Calculated properties

Crystal & System & Theory & Remark & Local s spin magnetization inside the PAW sphere [electrons] & α minus β p-electron population in the atom's PAW sphere [electrons] & Atomic d spin population ρd within the PAW radius [electrons] \\
\hline
amorphous InGaZnO4 & In atom (neighbours O at 2.07, 2.10, 2.13, 2.20, 2.28 and 2.62 Å; nearest metal Zn at 3.02 Å; 5.27 Å from the defect) at an O vacancy (charge +1; the missing O was bonded to 1 In, 1 Ga and 1 Zn; nearest metals Zn at 1.9 Å, Ga at 2.0 Å, In at 2.6 Å, Ga at 2.6 Å and In at 2.9 Å) & LAK on r2SCAN geometries & a learned potential made the glass; it may ionize in a larger cell; this form is never the stable one in HSE06 & 0.005 & 0.002 & 0.001 \\